HSE06 run on BeCsSb in P-6m2 finished: computed electronic band gap = 1.28 eV
r2SCAN+SOC run on AgPtZr6 in Pm-3 finished: computed electronic band gap = 0.00 eV
PBEsol run on SrInClBr2 in P21/m, +2.4% biaxial strain in the (001) plane finished: computed electronic band gap = 2.74 eV
rVV10 run on WNbS4 in C2/m finished: computed electronic band gap = 0.00 eV
HSE06 run on Pb2SrSiCl2 in C2/m finished: computed electronic band gap = 0.00 eV
WC run on W2ZrTa3 in P4/mmm, +3% uniaxial strain along [001], other dimensions held finished: computed electronic band gap = 0.00 eV
PBE0 run on ordered ZnS0.6Se0.4 in Cm finished: computed electronic band gap = 3.41 eV
PBEsol+DMFT run on γ′-tetracobalt nitride, +2% uniaxial strain along [111], other dimensions held finished: computed electronic band gap = 0.00 eV
HSE06 run on silver sulfide in Cmcm (remark: doubtful: it relaxed to a cell whose proportions differ from the given one's by over 8%) finished: computed electronic band gap = 1.90 eV [experimental value: Ag2S (P21/c): band gap = 0.9 eV (300 K)]
HSE06 run on CoPtSi in F-43m finished: computed electronic band gap = 0.00 eV
LDA run on magnesium telluride in Pmmn finished: computed electronic band gap = 2.31 eV [experimental value: MgTe (phase not stated): band gap = 3.49 eV]
vdW-DF-cx run on Heusler Co2TiGe, -1% biaxial strain in the (110) plane finished: computed electronic band gap = 0.00 eV
HSE06 run on ordered Hf0.5Zr0.5Ta0.5Nb2.5S6 in P1 finished: computed electronic band gap = 1.09 eV
HSE12s run on Pr2AlNiO6 in R-3 (remark: doubtful: the run may have ended in a false, metastable or unconverged electronic or spin state) finished: computed electronic band gap = 0.00 eV
BLYP run on Al5Ga in P-6m2 finished: computed electronic band gap = 0.00 eV
HSE06 run on Al3BN2P2 in P-4m2 finished: computed electronic band gap = 1.13 eV
HSE06 run on IrTa in Cmmm, on the lattice of VIr finished: computed electronic band gap = 0.00 eV
PBEsol run on gamma-silicon nitride, +0.8% uniaxial strain along [001] finished: computed electronic band gap = 3.22 eV [experimental value: unstrained Si3N4 (c (cubic), Fd-3m): band gap = 4.8 eV]
HSE06 run on Pt4Nb3 in I4/mmm finished: computed electronic band gap = 0.00 eV
SCAN run on rock-salt tantalum carbide in Fm-3m, -1% biaxial strain in the (110) plane finished: computed electronic band gap = 0.00 eV
TASK run on ZnBe2Se3 in Cc, +1.2% biaxial strain in the (001) plane finished: computed electronic band gap = 3.95 eV
TM run on Pd2Ta in Immm finished: computed electronic band gap = 0.00 eV
HSE06 run on rhombohedral perovskite AlBiO3 finished: computed electronic band gap = 4.12 eV
HSE06 run on Sn2MoHfS8 in C2/m, +1.5% biaxial strain in the (010) plane finished: computed electronic band gap = 0.00 eV
HSE06 run on ordered Mg0.75Zn0.25S0.5Te0.5 in C2 finished: computed electronic band gap = 3.10 eV
BEEF-vdW run on Pt2TiS2Se4 in Cm finished: computed electronic band gap = 0.69 eV
GW (G₀W₀@HSE06) run on AgCa2O6I in R3, +3% uniaxial strain along [1-100] finished: computed electronic band gap = 3.84 eV
HISS run on AlHg2CuSe2S2 in Fmm2 finished: computed electronic band gap = 1.60 eV
OFR2 run on Pd4Se in P-421c, +3.6% uniaxial strain along [001] finished: computed electronic band gap = 0.00 eV [experimental value: unstrained Pd4Se (P-421c): band gap = 0 eV (a metal, no gap)]
rVV10 run on MoVSe4 in P-6m2 finished: computed electronic band gap = 0.00 eV
LDA (VWN) run on CsRbHCl in R3m, +1.6% biaxial strain in the (0001) plane finished: computed electronic band gap = 2.85 eV
evGW@r2SCAN run on ordered Mg0.25Cd0.5Zn0.25Te in Pmm2 finished: computed electronic band gap = 2.40 eV